Relaxed structures from a DFT study of interstitial O near the interface of amorphous HfO2 on amorphous In3GaZn2O8

They can include metastable forms and reference structures, such as a clean host or a free molecule. Learned potentials proposed many of the starting structures, and made any amorphous part.

A periodic cell (Ga10Hf40In30O161Zn20), relaxed in HSE06:
261
Lattice="11 0 0 0 11 0 0 0 26.6804" pbc="T T T"
O 5.236 3.336 0.022
In 1.747 9.233 0.237
O 4.364 5.836 0.317
O 5.059 10.963 0.508
Ga 0.822 4.063 0.735
O 3.512 8.307 0.717
O 10.49 5.373 0.915
In 9.637 1.82 0.96
Zn 5.03 1.77 1.128
O 0.483 7.727 1.061
O 7.059 5.379 1.431
Zn 6.949 7.473 1.507
O 7.433 9.676 1.47
O 8.922 7.374 1.572
In 9.634 9.403 1.802
O 0.709 10.184 1.842
In 1.866 0.926 1.922
O 0.579 2.58 1.898
O 1.966 5.038 1.928
Zn 5.791 4.075 2.035
In 4.844 9.513 1.994
In 3.667 6.54 2.088
Zn 7.225 0.392 2.361
O 3.523 2.118 2.44
In 8.885 5.279 2.386
Ga 0.768 6.426 2.356
O 9.249 0.394 2.488
O 6.443 2.251 2.467
O 9.153 3.218 2.784
O 5.377 7.625 2.799
O 3.096 10.406 2.927
Zn 3.008 3.806 3.261
O 4.62 4.978 3.324
O 2.13 7.338 3.252
O 10.574 5.89 3.637
O 5.723 10.716 3.574
In 1.554 9.234 3.701
Zn 4.157 0.85 3.873
Zn 7.688 2.482 3.942
O 10.392 9.101 3.882
In 10.971 3.357 4.016
O 0.606 1.289 4.322
O 7.963 5.74 4.309
O 7.738 8.513 4.296
In 9.904 0.086 4.544
In 5.62 6.41 4.641
In 9.441 7.337 4.678
O 1.841 3.961 4.759
O 7.982 0.707 4.929
O 6.885 7.954 5.38
In 6.551 10.021 5.366
O 3.42 1.323 5.531
O 7.061 3.104 5.675
O 9.795 3.728 5.668
O 3.749 6.848 5.696
O 1.832 9.254 5.759
Ga 8.066 4.676 5.865
In 1.474 1.152 6.262
In 2.537 5.209 6.259
O 6.236 5.425 6.358
O 4.672 9.725 6.368
O 10.621 0.015 6.547
Ga 3.328 8.434 6.537
O 9.899 7.915 6.578
In 7.613 1.454 6.939
Zn 5.466 3.569 6.896
Ga 4.191 0.414 6.95
Zn 0.321 9.168 7.001
O 7.432 10.391 7.212
O 5.541 1.562 7.393
O 3.773 4.205 7.525
O 8.747 5.315 7.487
O 0.962 5.512 7.505
In 10.527 3.969 7.694
O 2.669 0.301 7.94
O 0.809 2.256 7.935
Ga 9.114 7.045 7.955
O 9.05 2.308 8.09
Zn 6.36 6.032 8.162
O 2.799 8.095 8.275
In 10.269 0.563 8.582
O 7.501 7.555 8.742
O 6.306 4.064 8.828
O 0.454 9.754 8.887
Zn 1.444 6.715 8.998
In 7.004 9.665 9.085
O 10.375 7.011 9.303
Zn 5.409 1.325 9.419
Zn 2.107 1.922 9.366
In 2.591 9.78 9.54
In 4.283 4.454 9.557
O 4.988 10.393 9.574
O 7.27 1.246 9.745
O 9.011 10.03 9.743
In 7.992 3.349 9.773
O 10.005 4.226 9.809
O 5.248 6.406 9.824
O 3.966 2.443 9.899
O 2.638 5.645 10.257
Ga 10.476 8.788 10.274
O 10.401 1.186 10.531
O 1.296 8.015 10.725
O 2.296 0.436 10.759
Ga 9.774 5.894 10.794
In 6.98 7.046 10.979
In 3.76 7.172 11.125
O 1.629 2.956 11.191
O 7.983 5.259 11.176
O 6.615 9.063 11.151
In 8.501 0.569 11.262
O 9.135 7.652 11.338
O 3.551 9.134 11.542
Ga 5.14 10.123 11.54
In 10.592 3.017 11.592
O 8.498 2.694 11.787
Zn 0.735 0.371 11.855
In 3.545 1.909 11.929
O 4.028 4.058 12.114
In 2.015 4.774 12.113
O 10.781 9.675 12.096
O 5.408 0.873 12.229
O 10.855 5.222 12.178
O 5.387 6.741 12.543
In 1.307 8.311 12.793
Zn 8.036 4.207 12.917
O 8.041 10.682 13.032
In 9.105 8.784 13.095
O 10.822 1.508 13.168
O 2.582 6.584 13.179
Ga 4.961 5.089 13.274
O 2.617 1.006 13.576
O 5.194 9.849 13.673
O 6.38 4.092 13.806
O 10.686 7.484 13.871
O 1.228 3.929 13.96
Zn 5.861 8.041 13.976
O 7.718 7.736 14.112
Hf 6.356 0.407 14.213
Zn 3.37 10.364 14.336
O 9.188 4.598 14.427
Hf 10.968 5.575 14.381
Zn 9.793 0.734 14.712
Hf 1.193 2.03 14.692
O 2.228 8.765 14.657
O 4.316 5.298 15.014
O 5.215 1.923 15.105
Hf 3.132 6.994 15.346
O 8.077 0.454 15.392
O 0.498 10.955 15.402
Zn 8.291 6.711 15.578
O 10.445 2.443 15.669
O 4.892 7.973 15.676
Hf 5.822 3.896 15.779
O 1.486 5.912 15.826
O 2.469 2.373 16.237
O 5.867 10.76 16.185
O 10.011 5.949 16.262
O 3.127 10.715 16.294
O 7.487 2.809 16.395
Hf 9.259 3.865 16.444
O 6.957 5.446 16.395
Hf 1.378 9.738 16.68
Hf 4.348 1.208 16.851
O 7.649 7.936 17.071
Hf 5.82 8.93 17.199
Hf 7.794 0.921 17.319
O 4.663 3.394 17.349
O 2.493 7.827 17.267
O 10.806 8.292 17.386
O 0.154 4.117 17.602
Hf 0.658 6.42 17.65
O 9.481 10.69 17.672
Hf 2.034 3.319 17.914
O 9.259 2.084 18.243
O 8.646 4.658 18.226
O 5.954 1.273 18.327
Hf 9.051 8.813 18.345
Hf 7.091 6.022 18.356
O 5.319 7.389 18.433
O 4.507 9.894 18.527
O 7.231 10.027 18.52
O 1.301 10.675 18.479
O 3.376 1.889 18.686
O 2.2 5.187 18.717
O 0.913 2.139 19.128
Hf 10.502 0.57 19.228
O 5.988 4.809 19.333
Hf 10.071 3.68 19.434
Hf 3.636 8.146 19.393
Hf 5.251 2.996 19.451
O 10.706 5.882 19.511
O 8.367 7.19 19.497
O 1.524 7.725 19.753
O 10.031 9.493 20.002
Hf 5.91 10.699 20.028
Hf 2.514 0.681 20.096
O 6.84 2.448 20.513
Hf 1.552 5.785 20.641
O 4.534 1.04 20.73
O 9.85 1.945 20.7
O 8.74 4.503 20.736
O 3.644 6.571 20.675
O 2.736 9.719 20.743
O 5.091 9.029 20.902
O 0.656 0.192 21.003
O 0.507 3.996 21.033
Hf 9.327 6.345 21.134
O 4.318 3.691 21.167
Hf 0.727 9.079 21.191
O 7.338 10.645 21.379
O 2.324 1.927 21.727
O 0.131 6.979 21.885
Hf 7.503 3.495 21.993
Hf 0.337 2.152 22.075
O 8.066 7.616 22.086
Hf 4.408 5.488 22.246
O 6.429 5.217 22.377
O 2.277 5.62 22.543
Hf 3.925 9.133 22.587
Hf 8.243 9.529 22.648
Hf 4.179 2.151 22.663
O 1.991 8.547 22.812
O 10.258 9.404 22.792
O 4.221 0.03 23.117
O 8.873 5.373 23.076
O 6.221 2.359 23.263
O 8.929 2.621 23.26
O 4.842 7.378 23.267
O 0.633 0.681 23.718
O 4.084 4.046 23.67
O 0.449 3.253 23.81
Hf 7.276 6.602 23.772
Hf 1.376 6.861 23.826
O 7.308 8.659 24.248
O 8.65 10.913 24.225
Hf 9.742 4.212 24.537
O 3.263 1.833 24.581
Hf 7.585 1.691 24.653
Hf 10.541 10.254 24.685
O 3.754 9.193 24.836
O 6.158 0.213 24.943
O 10.952 5.912 24.906
O 5.778 5.805 24.989
O 2.849 6.304 25.041
O 0.613 8.512 25.221
Hf 4.146 0.103 25.252
Hf 1.195 1.906 25.255
O 8.036 3.51 25.456
O 8.426 6.246 25.475
Hf 3.874 4.373 25.636
Hf 4.537 7.414 25.591
Hf 7.318 9.899 26.076
O 10.873 0.581 26.182
O 10.595 3.116 26.19
O 9.323 9.155 26.213
O 2.166 3.536 26.253
Zn 6.923 4.847 26.27
Hf 10.05 7.116 26.364
O 2.403 0.3 26.492
O 6.1 8.287 26.547
O 7.992 0.96 26.6

A periodic cell (Ga10Hf40In30O161Zn20, charge -1, net moment 1 μB), relaxed in HSE06:
261
Lattice="11 0 0 0 11 0 0 0 26.6804" pbc="T T T"
O 5.241 3.318 0.031
In 1.861 9.19 0.189
O 4.348 5.771 0.317
O 4.203 0.115 0.546
O 3.623 8.296 0.714
Ga 0.79 4.063 0.759
O 10.48 5.444 0.947
In 9.583 1.79 0.953
Zn 4.878 1.787 1.127
O 0.504 7.781 1.123
O 6.809 9.803 1.324
O 7.009 5.396 1.435
Zn 6.907 7.538 1.483
O 8.883 7.498 1.644
O 0.907 10.332 1.629
In 10.04 9.334 1.815
O 1.924 5.062 1.93
O 0.466 2.645 1.994
In 4.782 9.662 2.049
Zn 5.722 4.111 2.074
In 3.714 6.559 2.07
O 9.33 0.217 2.441
In 8.847 5.334 2.361
Ga 0.755 6.447 2.417
In 1.723 0.963 2.515
O 3.356 2.199 2.511
O 6.005 2.29 2.727
O 9.004 3.227 2.725
Zn 7.466 10.778 2.834
O 5.389 7.685 2.86
O 3.124 10.411 3.197
Zn 2.917 3.906 3.293
O 2.201 7.237 3.31
O 4.557 5.038 3.377
O 10.499 5.958 3.658
Zn 4.513 1.222 3.85
Zn 7.57 2.448 3.84
O 5.745 10.686 3.786
O 10.779 9.059 3.9
In 10.848 3.384 3.996
In 1.857 9.076 4.035
O 8.219 9.246 4.17
O 0.55 1.265 4.335
O 7.905 5.811 4.261
In 5.62 6.452 4.646
In 9.28 7.502 4.606
In 9.881 10.878 4.612
O 1.749 3.918 4.829
O 8.094 0.853 4.888
O 3.453 1.324 5.463
In 6.638 9.828 5.492
O 7.015 3.157 5.621
O 9.75 3.783 5.672
O 6.958 7.788 5.672
Ga 8.036 4.723 5.813
O 3.783 6.822 5.829
O 1.966 9.079 6.073
In 1.507 1.292 6.254
In 2.518 5.186 6.285
O 6.218 5.428 6.354
O 9.89 7.972 6.53
O 10.72 0.015 6.574
O 4.762 9.674 6.551
In 7.635 1.516 6.845
Ga 3.492 8.341 6.811
Ga 4.216 0.415 6.871
Zn 5.457 3.565 6.864
Zn 0.324 9.151 7.071
O 7.544 10.46 7.244
O 5.567 1.551 7.366
O 3.76 4.152 7.526
O 8.694 5.38 7.46
O 0.959 5.547 7.538
In 10.479 4.021 7.695
O 2.701 0.404 7.894
O 0.807 2.339 7.924
Ga 9.082 7.126 7.905
O 9.043 2.31 8.087
Zn 6.491 5.999 8.15
In 10.271 0.565 8.583
O 3.028 8.069 8.599
O 7.501 7.63 8.742
O 6.34 4.007 8.803
O 0.533 9.751 8.947
Zn 1.355 6.659 9.089
In 7.035 9.755 9.116
O 10.321 7.041 9.272
Zn 5.423 1.346 9.384
Zn 2.083 2.059 9.386
In 4.34 4.437 9.548
In 2.654 9.977 9.496
O 4.94 10.432 9.605
O 7.273 1.179 9.79
In 8.006 3.315 9.785
O 9.989 4.253 9.8
O 5.343 6.351 9.751
O 9.069 10.043 9.761
O 3.987 2.452 9.912
O 2.7 5.639 10.23
Ga 10.501 8.78 10.308
O 10.425 1.237 10.517
In 3.784 7.353 10.659
O 2.285 0.539 10.765
Ga 9.758 5.921 10.79
O 1.2 7.837 10.794
In 6.98 7.076 11.008
O 6.56 9.08 11.12
O 1.63 3.032 11.167
O 7.971 5.28 11.174
In 8.562 0.583 11.298
O 9.123 7.674 11.35
O 3.474 9.153 11.53
In 10.61 3.062 11.63
Ga 5.099 10.142 11.576
O 8.509 2.712 11.793
Zn 0.74 0.386 11.866
In 3.554 1.951 11.951
O 4.023 4.068 12.129
In 2.038 4.843 12.096
O 10.813 9.682 12.097
O 10.851 5.244 12.162
O 5.399 0.893 12.251
O 5.252 6.803 12.453
In 1.33 8.305 12.811
Zn 8.081 4.255 12.925
O 8.041 10.659 13.029
In 9.114 8.782 13.123
O 10.797 1.506 13.164
Ga 4.971 5.148 13.228
O 2.252 6.471 13.439
O 2.602 1.003 13.564
O 5.171 9.847 13.639
O 6.399 4.161 13.767
O 1.208 3.892 13.927
O 10.659 7.546 13.928
Zn 5.806 8.022 13.943
O 7.671 7.691 14.047
Hf 6.352 0.4 14.21
O 9.265 4.627 14.405
Hf 0.073 5.631 14.385
Zn 3.364 10.371 14.35
Zn 9.793 0.724 14.732
Hf 1.187 2.032 14.691
O 2.247 8.769 14.676
O 4.339 5.323 14.983
O 5.235 1.938 15.073
O 8.072 0.434 15.393
Hf 3.11 6.968 15.38
O 0.491 10.939 15.389
Zn 8.314 6.73 15.545
O 10.443 2.425 15.682
Hf 5.846 3.913 15.74
O 4.881 7.977 15.664
O 1.524 5.827 15.934
O 5.833 10.748 16.145
O 2.473 2.399 16.221
O 7.516 2.82 16.35
O 10.042 5.978 16.253
O 3.112 10.746 16.295
Hf 9.283 3.895 16.41
O 6.983 5.454 16.367
Hf 1.377 9.738 16.677
Hf 4.353 1.233 16.827
O 7.66 7.949 17.048
Hf 5.818 8.931 17.183
Hf 7.811 0.939 17.316
O 4.699 3.397 17.314
O 2.485 7.839 17.279
O 10.804 8.306 17.399
O 0.136 4.111 17.607
Hf 0.65 6.436 17.688
O 9.488 10.686 17.677
Hf 2.012 3.328 17.907
O 9.251 2.076 18.249
O 8.645 4.656 18.201
O 5.959 1.272 18.285
Hf 7.093 6.02 18.337
O 5.32 7.378 18.407
Hf 9.046 8.811 18.358
O 4.52 9.887 18.518
O 7.236 10.034 18.508
O 1.307 10.678 18.469
O 3.377 1.905 18.667
O 2.204 5.173 18.735
O 0.908 2.137 19.122
Hf 10.507 0.562 19.231
O 5.998 4.796 19.315
Hf 5.261 2.982 19.425
Hf 10.052 3.678 19.424
Hf 3.643 8.146 19.385
O 10.694 5.887 19.504
O 8.359 7.177 19.484
O 1.526 7.711 19.745
O 10.027 9.477 20.031
Hf 5.94 10.695 20.039
Hf 2.526 0.673 20.084
O 6.845 2.393 20.479
Hf 1.557 5.781 20.647
O 4.539 1.027 20.703
O 9.835 1.935 20.691
O 8.718 4.486 20.727
O 3.663 6.585 20.683
O 2.751 9.703 20.733
O 5.122 9.021 20.877
O 0.672 0.181 20.982
O 0.486 4.018 21.007
O 4.346 3.662 21.148
Hf 9.331 6.327 21.138
Hf 0.756 9.072 21.211
O 7.368 10.623 21.393
O 2.322 1.928 21.707
O 0.145 6.96 21.889
Hf 7.498 3.435 21.979
Hf 0.322 2.167 22.052
O 8.111 7.627 22.07
Hf 4.437 5.456 22.228
O 6.456 5.166 22.355
O 2.3 5.58 22.522
Hf 4.175 2.133 22.65
Hf 3.985 9.065 22.584
Hf 8.366 9.543 22.644
O 2.049 8.488 22.812
O 10.376 9.407 22.842
O 4.186 0.004 23.068
O 8.882 5.391 23.064
O 6.212 2.273 23.244
O 4.984 7.303 23.214
O 8.906 2.619 23.263
O 0.443 0.809 23.619
O 4.091 4.012 23.641
O 0.433 3.315 23.785
Hf 7.268 6.601 23.75
Hf 1.381 6.804 23.83
O 7.397 8.665 24.191
O 8.696 10.884 24.267
Hf 9.7 4.217 24.541
O 3.249 1.869 24.607
Hf 7.576 1.634 24.68
O 3.95 9.073 24.749
Hf 10.745 10.264 24.75
O 10.975 5.849 24.93
O 5.792 5.696 24.959
O 2.89 6.247 25.002
O 6.089 0.158 25.109
Hf 4 0.045 25.173
Hf 1.119 1.954 25.193
O 0.568 8.337 25.231
O 8.006 3.477 25.451
O 8.459 6.232 25.462
O 1.92 10.751 25.465
Hf 3.857 4.3 25.615
Hf 4.617 7.328 25.579
Hf 7.393 9.844 26.01
O 10.763 0.738 26.16
O 10.575 3.205 26.21
O 2.15 3.49 26.295
Zn 6.892 4.788 26.29
Hf 10.075 7.1 26.334
O 9.405 9.196 26.303
O 6.287 8.084 26.361
O 7.968 0.955 26.596

A periodic cell (Ga10Hf40In30O161Zn20, charge -1, net moment 1 μB), relaxed in HSE06:
261
Lattice="11 0 0 0 11 0 0 0 26.6804" pbc="T T T"
O 5.209 3.304 0.058
In 1.84 9.211 0.233
O 4.371 5.778 0.302
O 4.164 0.096 0.549
O 3.608 8.284 0.707
Ga 0.819 4.081 0.753
In 9.622 1.817 0.944
O 10.514 5.46 0.96
Zn 4.812 1.775 1.143
O 0.49 7.809 1.146
O 6.814 9.836 1.28
O 7.05 5.396 1.43
Zn 6.921 7.534 1.483
O 8.885 7.495 1.611
O 0.822 10.378 1.607
In 9.943 9.36 1.848
O 1.958 5.06 1.935
O 0.498 2.658 1.983
Zn 5.796 4.044 1.997
In 4.8 9.616 2.006
In 3.739 6.523 2.069
Zn 7.244 0.343 2.397
O 9.243 0.271 2.429
In 8.875 5.344 2.38
Ga 0.773 6.453 2.412
In 1.68 0.968 2.516
O 6.293 2.179 2.489
O 3.405 2.142 2.592
O 9.057 3.253 2.774
O 5.402 7.667 2.839
O 3.082 10.378 3.167
Zn 2.979 3.893 3.308
O 4.646 4.98 3.333
O 2.228 7.232 3.3
O 10.518 5.984 3.666
O 5.736 10.716 3.667
Zn 4.292 0.94 3.915
Zn 7.608 2.497 3.907
O 10.78 9.083 3.897
In 10.877 3.403 4.019
In 1.836 9.047 4.056
O 8.262 9.2 4.133
O 0.516 1.268 4.338
O 7.918 5.797 4.28
In 5.661 6.455 4.641
In 9.287 7.492 4.641
In 9.8 10.881 4.572
O 1.774 3.96 4.803
O 8.024 0.841 4.932
In 6.68 9.899 5.36
O 3.382 1.291 5.535
O 7.014 3.161 5.648
O 6.962 7.853 5.623
O 9.76 3.791 5.69
Ga 8.04 4.723 5.842
O 3.793 6.83 5.806
O 1.965 9.085 6.088
In 1.448 1.207 6.286
In 2.522 5.204 6.287
O 6.22 5.433 6.36
O 4.766 9.694 6.476
O 9.909 7.931 6.558
O 10.664 10.987 6.563
Ga 3.518 8.353 6.797
Ga 4.202 0.396 6.931
In 7.599 1.502 6.892
Zn 5.446 3.578 6.873
Zn 0.312 9.143 7.072
O 7.498 10.442 7.222
O 5.532 1.567 7.384
O 3.753 4.171 7.537
O 8.691 5.359 7.494
O 0.959 5.533 7.546
In 10.485 4.004 7.709
O 2.678 0.365 7.94
O 0.786 2.301 7.94
Ga 9.086 7.102 7.929
O 9.034 2.31 8.093
Zn 6.473 5.996 8.155
In 10.239 0.553 8.586
O 3.044 8.059 8.585
O 6.328 4.005 8.813
O 7.502 7.609 8.756
O 0.506 9.745 8.946
Zn 1.362 6.655 9.088
In 7.015 9.724 9.085
O 10.331 7.027 9.293
Zn 5.414 1.341 9.406
Zn 2.075 2.021 9.394
In 2.618 9.934 9.528
In 4.328 4.427 9.559
O 4.942 10.42 9.593
O 7.268 1.194 9.777
In 7.999 3.321 9.79
O 9.99 4.242 9.813
O 5.34 6.342 9.763
O 9.044 10.033 9.755
O 3.97 2.442 9.918
O 2.691 5.636 10.242
Ga 10.486 8.777 10.31
O 10.408 1.218 10.525
In 3.786 7.342 10.671
O 2.277 0.515 10.786
Ga 9.758 5.91 10.802
O 1.228 7.876 10.779
In 6.98 7.069 11.014
O 6.563 9.074 11.114
O 1.623 3.017 11.175
O 7.971 5.274 11.181
In 8.535 0.573 11.289
O 9.124 7.667 11.357
O 3.488 9.146 11.537
In 10.602 3.047 11.63
Ga 5.106 10.137 11.567
O 8.501 2.703 11.799
Zn 0.723 0.377 11.872
In 3.547 1.939 11.956
O 4.023 4.06 12.127
In 2.035 4.827 12.103
O 10.802 9.672 12.098
O 5.401 0.888 12.241
O 10.854 5.24 12.169
O 5.252 6.797 12.458
In 1.326 8.299 12.811
Zn 8.08 4.245 12.931
O 8.035 10.656 13.029
In 9.11 8.779 13.127
O 10.799 1.503 13.171
Ga 4.969 5.141 13.229
O 2.252 6.467 13.436
O 2.61 1.003 13.579
O 5.175 9.846 13.64
O 6.397 4.155 13.768
O 1.211 3.888 13.936
O 10.659 7.541 13.929
Zn 5.805 8.02 13.942
O 7.669 7.684 14.047
Hf 6.352 0.398 14.209
O 9.264 4.622 14.408
Hf 0.072 5.627 14.387
Zn 3.367 10.364 14.35
Zn 9.793 0.723 14.734
Hf 1.189 2.027 14.697
O 2.246 8.765 14.675
O 4.338 5.318 14.983
O 5.235 1.936 15.073
O 8.073 0.427 15.393
Hf 3.11 6.964 15.378
O 0.491 10.936 15.39
Zn 8.315 6.724 15.544
O 10.443 2.42 15.687
Hf 5.846 3.909 15.74
O 4.88 7.974 15.663
O 1.525 5.827 15.934
O 5.833 10.746 16.144
O 2.474 2.397 16.225
O 7.516 2.815 16.349
O 10.043 5.974 16.255
O 3.112 10.742 16.295
Hf 9.283 3.892 16.412
O 6.983 5.45 16.367
Hf 1.378 9.734 16.676
Hf 4.353 1.23 16.826
O 7.662 7.946 17.045
Hf 5.82 8.928 17.18
Hf 7.812 0.935 17.315
O 4.701 3.394 17.315
O 2.489 7.836 17.28
O 10.806 8.303 17.397
O 0.137 4.109 17.609
Hf 0.652 6.434 17.688
O 9.491 10.684 17.675
Hf 2.014 3.326 17.911
O 8.644 4.653 18.202
O 5.961 1.269 18.285
O 9.251 2.072 18.251
Hf 7.093 6.017 18.336
O 5.322 7.375 18.404
Hf 9.047 8.808 18.355
O 4.521 9.885 18.515
O 7.238 10.031 18.503
O 1.308 10.675 18.468
O 3.38 1.902 18.667
O 2.206 5.173 18.735
O 0.909 2.133 19.123
Hf 10.509 0.559 19.229
O 5.998 4.795 19.314
Hf 5.263 2.98 19.423
Hf 10.052 3.675 19.423
Hf 3.642 8.143 19.378
O 10.695 5.887 19.504
O 8.359 7.175 19.481
O 1.525 7.711 19.743
O 10.028 9.474 20.03
Hf 5.942 10.692 20.033
Hf 2.53 0.668 20.08
O 6.846 2.393 20.481
Hf 1.558 5.782 20.647
O 4.543 1.024 20.7
O 9.837 1.932 20.692
O 8.723 4.484 20.729
O 3.662 6.583 20.679
O 2.755 9.699 20.73
O 5.128 9.019 20.872
O 0.676 0.178 20.978
O 0.491 4.017 21.003
O 4.346 3.659 21.144
Hf 9.334 6.327 21.133
Hf 0.758 9.07 21.211
O 7.377 10.626 21.381
O 2.328 1.925 21.7
O 0.146 6.962 21.888
Hf 0.329 2.164 22.044
Hf 7.502 3.433 21.98
O 8.119 7.635 22.063
Hf 4.436 5.452 22.221
O 6.458 5.167 22.344
O 2.301 5.582 22.522
Hf 4.18 2.127 22.645
Hf 3.989 9.063 22.576
Hf 8.367 9.554 22.64
O 2.05 8.491 22.812
O 10.376 9.413 22.844
O 4.194 0 23.063
O 8.883 5.395 23.06
O 4.987 7.298 23.205
O 6.216 2.275 23.25
O 8.904 2.622 23.272
O 0.456 0.81 23.608
O 4.097 4.008 23.636
Hf 7.265 6.607 23.729
O 0.434 3.32 23.775
Hf 1.384 6.809 23.834
O 7.372 8.67 24.171
O 8.682 10.89 24.27
Hf 9.706 4.226 24.536
O 3.244 1.859 24.593
Hf 7.574 1.647 24.696
O 3.961 9.074 24.737
Hf 10.756 10.267 24.749
O 5.797 5.694 24.947
O 10.977 5.855 24.932
O 2.895 6.248 25
O 6.081 0.177 25.129
Hf 3.992 0.039 25.169
Hf 1.124 1.966 25.178
O 0.572 8.339 25.238
O 8.013 3.492 25.458
O 8.463 6.251 25.453
O 1.91 10.742 25.469
Hf 3.876 4.305 25.612
Hf 4.617 7.331 25.57
Hf 7.393 9.835 25.982
O 10.753 0.769 26.127
O 10.59 3.233 26.21
O 2.166 3.493 26.287
Zn 6.963 4.874 26.27
Hf 10.088 7.12 26.344
O 9.405 9.207 26.292
O 6.29 8.078 26.363
O 7.973 0.971 26.621
